DFT results

crystal  symmetry  case  method  remark  result
rock-salt titanium nitride  Fm-3m  neutral point defect V_N, cell size N_atoms = 32  PBE  doubtful: the k-mesh, or the interpolation on it, may be too coarse  DOS within ~0.4 eV of EF 0.410 states/eV per atom
ZrNbC2  R-3m  -  LAK  -  DOS within ~0.4 eV of EF 0.281 states/eV per atom
VTiMo2N4  P-3m1  -  r2SCAN  -  DOS within ~0.4 eV of EF 0.373 states/eV per atom
Hf3TaTi4Si8  Pm  point defect Al_Si (site 8 of 8), 6.25% Al doping  PW91  -  DOS within ~0.4 eV of EF 0.394 states/eV per atom
D03 Fe3Co  Fm-3m  -  WC  -  DOS within ~0.4 eV of EF 0.704 states/eV per atom; spin polarisation of the electronic states near the Fermi level -2.08 %; maximum site-projected spin moment 2.622 μB
Zr2TaC  P63/mmc  -  TPSS  -  DOS within ~0.4 eV of EF 0.825 states/eV per atom
α-tantalum  -  point defect Mo_Ta, 12.5% Mo doping  PBE  -  DOS within ~0.4 eV of EF 1.215 states/eV per atom
Pt6NiPdSi8  Pm  -  PBE  -  DOS within ~0.4 eV of EF 0.271 states/eV per atom; E_mix (ref. Pt3NiSi4 and Pt3PdSi4, both Pmc21) 1.426 meV atom⁻¹
HfSnS2Se2  -  sheet  r2SCAN  -  DOS within ~0.4 eV of EF 0.114 states/eV per atom
Ge3Si2C  Cm  point defect Bi_Ge (next to 1 C), sublattice concentration 1/18  PBE  -  DOS within ~0.4 eV of EF 0.133 states/eV per atom
SrCaPt6O8  Pm-3  -  LDA  -  DOS within ~0.4 eV of EF 0.221 states/eV per atom
TiRuO4  Cmmm  N substituting for O (next to 2 Ru and 1 Ti), 25% N  r2SCAN  -  DOS within ~0.4 eV of EF 0.237 states/eV per atom
RuIrW2O10  Cm  -  r2SCAN  -  DOS within ~0.4 eV of EF 0.223 states/eV per atom
A15 Ta3Au  -  -  PBEsol  doubtful  DOS within ~0.4 eV of EF 1.082 states/eV per atom
Ca2HfRuO6  I4/m  -  PBE  -  DOS within ~0.4 eV of EF 0.284 states/eV per atom; spin polarisation of the electronic states near the Fermi level -77.32 %; maximum site-projected spin moment 1.246 μB
TiSiGe  P2/c  neutral point defect V_Si, cell size N_atoms = 24  PBEsol  -  DOS within ~0.4 eV of EF 0.526 states/eV per atom
VMoNi4  C2/m  -  PBE  -  DOS within ~0.4 eV of EF 0.811 states/eV per atom
Ca2NiH4  Cmmm  point defect Cd_Ca, sublattice concentration 1/8  PBE  -  DOS within ~0.4 eV of EF 0.272 states/eV per atom
InAl2N2As  I-4m2  -  PBE  -  DOS within ~0.4 eV of EF 0.144 states/eV per atom
Ta2WMo2C5  P3m1  point defect Fe_W, sublattice concentration 1/4  PBEsol  -  DOS within ~0.4 eV of EF 0.381 states/eV per atom
Hf3Ge2  P4/mbm  -  MS2  -  DOS within ~0.4 eV of EF 0.630 states/eV per atom
HfTaTe4  P2/m  point defect I_Te (next to 1 Hf and 2 Ta), 6.25% I doping  optB88-vdW  doubtful: the cells may differ in a second way, such as a distortion that only some of them made, so their differences needn't come from the stated change  DOS within ~0.4 eV of EF 0.517 states/eV per atom
Ti4SSe7  Pm  point defect As_Se (site 7 of 7), sublattice concentration 1/28  r2SCAN  -  DOS within ~0.4 eV of EF 0.290 states/eV per atom
Li2CuP  P63/mmc  -  PBE  -  DOS within ~0.4 eV of EF 0.083 states/eV per atom
ZrBr3  P63/mcm  neutral B interstitial, 24-atom cell  PBE+D3(BJ)  -  DOS within ~0.4 eV of EF 0.260 states/eV per atom
TaWN2  Pmm2  neutral Ta-on-W antisite, 32-atom cell  r2SCAN+SOC  -  DOS within ~0.4 eV of EF 0.339 states/eV per atom
Al2Cu  P-3m1  point defect Sn_Al, +2% equibiaxial strain in (0001) ∥ cubic {111}, replacing 1 in every 18  PBE  -  DOS within ~0.4 eV of EF 0.284 states/eV per atom
Ta2W3CN4  P-6m2  -  PBE  -  DOS within ~0.4 eV of EF 0.393 states/eV per atom
Zr3Ta3Mo2Si4  Amm2  point defect W_Mo (next to 1 Mo, 4 Si, 6 Ta and 4 Zr), sublattice concentration 1/4  PBEsol  -  DOS within ~0.4 eV of EF 0.636 states/eV per atom
TaNb2N3  P-6m2  neutral point defect N_i, cell size N_atoms = 24  AM05  doubtful  DOS within ~0.4 eV of EF 0.210 states/eV per atom
Pt  Fm-3m  -  LDA  doubtful  DOS within ~0.4 eV of EF 1.512 states/eV per atom
NbVMo2S8  P-6m2  -  vdW-DF2  -  DOS within ~0.4 eV of EF 0.314 states/eV per atom; spin polarisation of the electronic states near the Fermi level -17.00 %; maximum site-projected spin moment 1.006 μB